Calculated properties

TiTaCo$_2$Ge$_2$ (P4mm) (in the TiTaV$_2$Ge$_2$ lattice) was studied in MS-B86bl, where its density of states within about 0.2 eV of the Fermi level equals 0.689 states/eV per atom, its spin polarisation near the Fermi level equals -24.90 % and its largest spin moment on one atom equals 1.610 μB.
NbIrCuAl (F$\bar{4}$3m) was studied in DFT (LDA), where its density of states within about 0.2 eV of the Fermi level equals 0.255 states/eV per atom and its mean Fermi velocity equals 1.833 10⁵ m/s.
HfInSeS (R3m) was studied in BEEF-vdW, where its density of states within about 0.2 eV of the Fermi level equals 0.475 states/eV per atom and its mean Fermi velocity equals 4.928 10⁵ m/s.
Ni$_2$Ge (dinickel germanide) (P6$_3$/mmc) (biaxial ε$_∥$ = -2%, (0001) plane) was studied in DFT-HSE06, where its density of states within about 0.2 eV of the Fermi level equals 0.385 states/eV per atom, its energy relative to the unstrained cell equals 12.74 meV/atom and its mean in-plane stress, positive in tension equals -8.869 GPa.
TiNbN2 (Pmm2) was studied in WC, where its density of states within about 0.2 eV of the Fermi level equals 0.617 states/eV per atom and its mean Fermi velocity equals 2.785 10⁵ m/s.
Within rVV10, MoVS4 (P-6m2) is found to have a density of states within about 0.2 eV of the Fermi level of 0.273 states/eV per atom, a spin polarisation near the Fermi level of -61.15 % and a largest spin moment on one atom of 0.783 μB.
Within DFT-r2SCAN, Ni$_3$Zn$_3$Si (R$\bar{3}$m) (remark: doubtful) is found to have a density of states within about 0.2 eV of the Fermi level of 0.472 states/eV per atom.
Within PBEsol+SOC, WAlC$_2$ (P3m1) is found to have a density of states within about 0.2 eV of the Fermi level of 0.417 states/eV per atom.
Within DFT-PBEsol, ordered W$_{0.25}$Mo$_{0.75}$N (Cmm2) is found to have a density of states within about 0.2 eV of the Fermi level of 0.537 states/eV per atom, a shear modulus (Hill average) of 180.6 GPa, a Young's modulus (Hill average) of 468.4 GPa, a Poisson's ratio (Hill average) of 0.296, a longitudinal speed of sound in a polycrystal of 7.529 km/s and a transverse speed of sound in a polycrystal of 4.049 km/s.
Within MS-B86bl, VPt$_5$ (Cmmm) is found to have a density of states within about 0.2 eV of the Fermi level of 1.081 states/eV per atom, a spin polarisation near the Fermi level of 26.01 % and a largest spin moment on one atom of 1.277 μB.
Within optPBE-vdW, Ca$_2$PtAuP$_2$ (P$\bar{6}$m2) ((001) biaxial strain, ε$_∥$ = +4.5%, ε$_⊥$ = 0) is found to have a density of states within about 0.2 eV of the Fermi level of 0.344 states/eV per atom, an energy relative to the unstrained cell of 38.00 meV/atom and a mean in-plane stress, positive in tension of 5.943 GPa.
LuCd$_2$ (P6/mmm) was studied in DFT-PBEsol, where its density of states within about 0.2 eV of the Fermi level equals 0.590 states/eV per atom, its mean Fermi velocity equals 6.559 10⁵ m/s, its Drude plasma energy (mean over directions) equals 5.970 eV, its Drude plasma energy (in the basal plane) equals 5.311 eV, its Drude plasma energy (along c) equals 7.105 eV and its resistivity times mean free path, ρλ (mean over directions) equals 10.19 10⁻¹⁶ Ω m².
Within rMS-RPBEl, La$_4$Sc (R$\bar{3}$m) is found to have a density of states within about 0.2 eV of the Fermi level of 1.582 states/eV per atom.
Ti$_3$C (R$\bar{3}$c) (in the Ti$_3$O lattice) was studied in mBEEF, where its density of states within about 0.2 eV of the Fermi level equals 0.714 states/eV per atom.
RuPdZn$_2$ (Fm$\bar{3}$m) was studied in HISS, where its density of states within about 0.2 eV of the Fermi level equals 0.432 states/eV per atom, its mean Fermi velocity equals 8.046 10⁵ m/s, its shear modulus (Hill average) equals 85.40 GPa, its Young's modulus (Hill average) equals 221.4 GPa, its elastic constant C11 equals 258.3 GPa and its elastic constant C12 equals 143.0 GPa.
Ta3ZrN4 (P-6m2) (on the lattice of Ta3NbN4) was studied in DFT-HSE06, where its density of states within about 0.2 eV of the Fermi level equals 0.192 states/eV per atom.
CaPd$_2$PGe (I4mm) was studied in DFT-r2SCAN, where its density of states within about 0.2 eV of the Fermi level equals 0.431 states/eV per atom, its Drude plasma energy (mean over directions) equals 4.603 eV, its Drude plasma energy (in the basal plane) equals 4.040 eV, its Drude plasma energy (along c) equals 5.560 eV, its resistivity times mean free path, ρλ (mean over directions) equals 14.22 10⁻¹⁶ Ω m² and its resistivity times mean free path, ρλ (in the basal plane) equals 17.85 10⁻¹⁶ Ω m².
ordered W$_{0.25}$Mo$_{0.75}$Ru (P$\bar{6}$m2) was studied in vdW-DF-C09, where its density of states within about 0.2 eV of the Fermi level equals 0.880 states/eV per atom.
Within vdW-DF-C09, PdIn$_2$ (P4/nmm) is found to have a density of states within about 0.2 eV of the Fermi level of 0.276 states/eV per atom.
V6NiPt (Pm-3) (on the lattice of Ta6NiPt) was studied in DFT-PBEsol, where its density of states within about 0.2 eV of the Fermi level equals 1.785 states/eV per atom.
Within DFT-r2SCAN, Mo$_4$ZnGeC$_2$ (P$\bar{6}$m2) is found to have a density of states within about 0.2 eV of the Fermi level of 0.455 states/eV per atom.
Within PBEsol+SOC, CoAg2SnTe4 (I-42m) (remark: not the ground state) is found to have a density of states within about 0.2 eV of the Fermi level of 0.566 states/eV per atom, a largest spin moment on one atom of 1.903 μB and a largest orbital moment on one atom, in size of 0.181 μB.
RhB (rhodium monoboride) (Immm) was studied in MGGAC, where its density of states within about 0.2 eV of the Fermi level equals 0.415 states/eV per atom and its mean Fermi velocity equals 3.831 10⁵ m/s.
Hf$_2$IrNi$_3$ (R$\bar{3}$m) was studied in DFT-HSE06, where its density of states within about 0.2 eV of the Fermi level equals 0.530 states/eV per atom.